RPBE//r2SCAN+rVV10 run on hydroxylated wz-ZnO(0001) with 5.6 bridging OH per nm², reaction O-ZnEt* + O3 → O-Zn(OOOEt)* (oxidant's insertion; following O-H* + ZnEt2 → O-ZnEt* + C2H6; the grafted Zn is bonded to one O and one OH of the surface), cell cross-section 1.08 nm² parallel to the surface (remark: not checked against measurements; an electron probably moves on adsorption; its electronic state is in doubt; the polar slab has an unscreened field; the surface has already gained unpaired spins) finished: E_ads before reaction (negative = bound) = -0.58 eV
HSE06-D3(BJ)//r2SCAN+rVV10 run on α-quartz SiO2(0001) with 9.7 geminal silanols per nm², reaction O-H* + HfCl4 → O-HfCl3* + HCl (first ligand exchange), 1.44 nm² cell (remark: not checked against measurements) finished: E_ads before reaction (negative = bound) = -1.16 eV, reaction energy with both reactants and products at infinite separation = -0.38 eV, overall reaction energy at the best site found, separated reactants to separated products = -0.70 eV, energy of the adsorbed products relative to the separated reactants, before desorption = -0.73 eV, E_des of the gaseous product = 0.35 eV
r2SCAN+rVV10 run on otherwise chlorine-terminated Si(001) 2x1 surface, reaction SbCl3(g) → SbCl2* + Cl* (dissociative adsorption) at the two atoms of one dimer (bare Si and bare Si), cell cross-section 2.36 nm² parallel to the surface (remark: not checked against measurements) finished: E_ads before reaction (negative = bound) = -0.45 eV, E(product) − E(separated reactants) = -2.62 eV
HSE06-D3(BJ)//r2SCAN+rVV10 run on hydroxylated MgO(111) with 13.1 bridging OH per nm², reaction O-Mg(C5H5)* + H2O → O-Mg(OH)* + CpH (co-reactant's ligand exchange; following O-H* + MgCp2 → O-Mg(C5H5)* + CpH; the grafted Mg is bonded to one O and two OH of the surface), cell cross-section 0.91 nm² parallel to the surface (remark: not checked against measurements) finished: E_ads before reaction (negative = bound) = -0.74 eV, reaction energy with both reactants and products at infinite separation = 0.46 eV, energy of the adsorbed products relative to the separated reactants, before desorption = 0.05 eV, E_des of the gaseous product = 0.40 eV